Simulation summary

r²SCAN molecular dynamics gives the recoil ejection of H from the surface of initially bare Ge(100), with buckled dimers (p(2×2)), then modified (added HF: 1.6 per nm²) (kick along the outward normal to the H atom, which has 1 H-Ge bond to the surface and lies 0.15 Å below the highest atom, 1.28 nm² cell at 0 K) (remark: this method missed its lab check on differences between elements' cohesive energies; from the kinematics of one elastic head-on hit from behind, so not a sputtering threshold) a minimum He ion energy to give the threshold recoil of 4.98 eV, a minimum Ne ion energy to give the threshold recoil of 17.7 eV, a minimum Ar ion energy to give the threshold recoil of 33.3 eV, a minimum Kr ion energy to give the threshold recoil of 68.1 eV, a minimum Xe ion energy to give the threshold recoil of 106 eV and a minimum electron energy to give the threshold recoil of 1.47 keV. r²SCAN molecular dynamics predicts that the recoil ejection of Cl from the surface of amorphous HfO2 with 6.7 OH per nm², then modified (added HCl: 0.8 per nm²) (kick along the outward normal to the Cl atom, which has 1 Cl-Hf bond to the surface and lies 1.27 Å below the highest atom, 1.19 nm² cell at 0 K) (remark: not checked against measurements; it probably comes clear as an ion, and the cost of making it neutral is counted; a learned potential made the glass; from the kinematics of one elastic head-on hit from behind, so not a sputtering threshold) has a minimum He ion energy to give the threshold recoil of 18.0 eV, a minimum Ne ion energy to give the threshold recoil of 7.11 eV, a minimum Ar ion energy to give the threshold recoil of 6.60 eV, a minimum Kr ion energy to give the threshold recoil of 7.87 eV, a minimum Xe ion energy to give the threshold recoil of 9.82 eV and a minimum electron energy to give the threshold recoil of 97.0 keV. r²SCAN molecular dynamics predicts that the recoil ejection of N from the surface of initially clean Cu(110) surface with N at a coverage of 8.4 × 10¹⁴ cm⁻² (kick along the outward normal to the N atom, which has 4 N-Cu bonds to the surface and is outermost, 0.72 nm² cell at 0 K) (remark: this method missed its lab check on differences between elements' cohesive energies; from the kinematics of one elastic head-on hit from behind, so not a sputtering threshold) has a minimum He ion energy to give the threshold recoil of 8.65 eV, a minimum Ne ion energy to give the threshold recoil of 6.18 eV, a minimum Ar ion energy to give the threshold recoil of 7.78 eV, a minimum Kr ion energy to give the threshold recoil of 12.2 eV, a minimum Xe ion energy to give the threshold recoil of 17.2 eV and a minimum electron energy to give the threshold recoil of 36.8 keV. r²SCAN molecular dynamics predicts that the recoil ejection of F from the surface of initially clean Mo(110) surface with F at a coverage of 10.7 × 10¹⁴ cm⁻² (kick along the outward normal to the F atom, which has 2 F-Mo bonds to the surface and is outermost, 0.84 nm² cell at 0 K) (remark: this method missed its lab check on differences between elements' cohesive energies; from the kinematics of one elastic head-on hit from behind, so not a sputtering threshold) has a minimum He ion energy to give the threshold recoil of 9.32 eV, a minimum Ne ion energy to give the threshold recoil of 5.37 eV, a minimum Ar ion energy to give the threshold recoil of 6.14 eV, a minimum Kr ion energy to give the threshold recoil of 8.90 eV, a minimum Xe ion energy to give the threshold recoil of 12.1 eV and a minimum electron energy to give the threshold recoil of 44.5 keV. r²SCAN molecular dynamics gives the recoil ejection of O from the surface of fluorinated bixbyite In2O3(111), with 10.1 F per nm² (kick along the outward normal to the O atom, which has 3 O-In bonds to the surface and lies 1.27 Å below the highest atom, 1.78 nm² cell at 0 K) (remark: not checked against measurements; from the kinematics of one elastic head-on hit from behind, so not a sputtering threshold) a minimum He ion energy to give the threshold recoil of 11.0 eV, a minimum Ne ion energy to give the threshold recoil of 7.11 eV, a minimum Ar ion energy to give the threshold recoil of 8.58 eV, a minimum Kr ion energy to give the threshold recoil of 13.0 eV, a minimum Xe ion energy to give the threshold recoil of 18.1 eV and a minimum electron energy to give the threshold recoil of 48.8 keV. r²SCAN molecular dynamics gives the recoil ejection of F from the surface of initially bare Al(110), then modified (added F: 4.4 per nm²) (kick along the outward normal to the F atom, which has 1 F-Al bond to the surface and is outermost, 0.90 nm² cell at 0 K) (remark: this method missed its lab check on differences between elements' cohesive energies; from the kinematics of one elastic head-on hit from behind, so not a sputtering threshold) a minimum He ion energy to give the threshold recoil of 14.5 eV, a minimum Ne ion energy to give the threshold recoil of 8.35 eV, a minimum Ar ion energy to give the threshold recoil of 9.55 eV, a minimum Kr ion energy to give the threshold recoil of 13.8 eV, a minimum Xe ion energy to give the threshold recoil of 18.9 eV and a minimum electron energy to give the threshold recoil of 67.7 keV.